Ni3Al [Pmmn], (100) surface, 8.1 Å film / WC / work function 4.88 eV
(11-20)-oriented CaCoNi2Ga4 surface [#166], 10.0 Å slab / r2SCAN+rVV10 / density of states within about 0.2 eV of the Fermi level 0.729 states/eV per atom
LaSeO3F [#11] / r2SCAN+D3(BJ)-ATM / hole mass (harmonic mean over directions) 1.901 m_e
TiSe3 [#11], P(Se) (site 3 of 3), 1 in every 24 substituted / LDA (remark: doubtful: it includes the strain energy of another functional's geometry) / substitution energy 1.39 eV
(001)-oriented TiTaO4 surface [#13], 5.0 Å slab / r2SCAN+rVV10 / net moment 0.17 μB per atom
CaCoSb2 [#129] / HISS / density of states within about 0.2 eV of the Fermi level 0.276 states/eV per atom / spin polarisation near the Fermi level 20.38 % / largest spin moment on one atom 1.871 μB
Mg2Pd5Ag3Au2 [#8] / EAM (force field) / bulk modulus 119 GPa
(0001)-oriented PtPd3Bi8 surface [#148], 3.9 Å slab / GGA-PBEsol (remark: doubtful) / work function 3.93 eV
W2Co3CuNi2 [#5] / LAK / density of states within about 0.4 eV of the Fermi level 0.594 states/eV per atom
(0001)-oriented A-type Tb2O3 surface, 5.8 Å slab / GGA-PBEsol / net moment 2.40 μB per atom
(101)-oriented IrAuSn4 surface [#123], 11.3 Å slab / r²SCAN / density of states within about 0.2 eV of the Fermi level 0.377 states/eV per atom
AgZn2Ga [R3m], (11-20) surface, 8.7 Å film / r²SCAN / work function 4.14 eV
SrCaAuP [#8] / PET-OMat-S (machine-learned potential) / transverse speed of sound in a polycrystal 1.598 km/s / elastic Debye temperature 171.4 K
Co2NiCuAl4 [#123], Ni(Cu)[0], 32 atoms per supercell, pure elements as reference / N12 (remark: doubtful: it includes the strain energy of another functional's geometry) / defect formation energy -1.04 eV
Pd4CuIn [#12], Pt(Pd) (next to 2 Cu, 3 In and 7 Pd), 1 in every 24 substituted / r²SCAN / density of states within about 0.4 eV of the Fermi level 0.491 states/eV per atom
PbSiGe3O9 [P-6c2] / GGA-PBEsol (remark: doubtful: the cell and its end members may not have kept one structure) / energy of mixing from PbSi4O9 and PbGe4O9 in the P-6c2 structure 27.90 meV/atom
HfTiNbSi6 [#44] / PET-OMat-S (machine-learned potential) / bulk modulus 137 GPa
Fe4Zn3, (001) thin film, t_film ≈ 10 Å, surface ∥ parent {100}_cubic, outermost Zn → Ag / r²SCAN / net moment 1.56 μB per atom
FrTl2F7 [#65], V(F)[0] (5-fold site), 30 atoms per supercell, pure elements as reference / r²SCAN / defect formation energy 2.95 eV
L12 PtNi3 [#221], Sc(Pt), 1 in every 8 substituted / GGA-PBEsol / lattice constant a 3.606 Å / mean distance from the doped site to its 12 nearest neighbours 2.567 Å / change in volume per atom 0.461 %
La2Bi2O4IBr3 [#107] / GW (G0W0 from r2SCAN) / onset of strong absorption (10 per μm) 4.941 eV / reflectance at 589 nm 14.90 % / refractive index at 589 nm 2.257 / extinction coefficient at 589 nm 0.000 / refractive index at 193 nm 3.028 / extinction coefficient at 193 nm 1.345
HfCoSi [#62] / r²SCAN / lattice constant a 6.364 Å / lattice constant b 3.811 Å / lattice constant c 7.032 Å / density 10.34 g/cm³ / mean distance to the nearest neighbour 2.445 Å / shortest distance between two atoms 2.314 Å
(110)-oriented Hf5Te4 surface [#87], 22.5 Å slab / r²SCAN / mean distance to the nearest neighbour 2.902 Å / distance between the film's outermost nuclei 20.30 Å / shortest distance between two atoms 2.865 Å
Pb2CN2Br2 [#12] / HSE06 / volume 24.0 Å³ per atom
Sc2GaSn3 [I41/amd], (001) surface, 15.1 Å film / r²SCAN / density of states within about 0.2 eV of the Fermi level 0.495 states/eV per atom
CaRe2O8 [#12] / r2SCAN+rVV10 / volume 15.4 Å³ per atom
KTlS3 [Cc], Te substituting for S (next to 2 S), 1 in 18 / r²SCAN / substitution energy 0.01 eV
O3-NaTiS2 [#166] / HSE06 (remark: doubtful: it includes the strain energy of another functional's geometry) / energy of formation -1.47 eV per atom
(100)-oriented Y2AuSi2 surface [#127], 6.8 Å slab / GGA-PBEsol / surface energy 1.41 J/m²
(010)-oriented MgCu2SiSSe3 surface [#8], 4.0 Å slab / HSE12 / calculated band gap 3.60 eV
YNiCuZn [R3m], neutral Ni-on-Y antisite, 32-atom cell, from the pure elements / r²SCAN / defect formation energy 3.21 eV
RuFeRhGa [F-43m], (110) surface, 4.2 Å film / GGA-PBEsol / density of states within about 0.2 eV of the Fermi level 1.227 states/eV per atom / spin polarisation near the Fermi level 18.05 % / largest spin moment on one atom 2.842 μB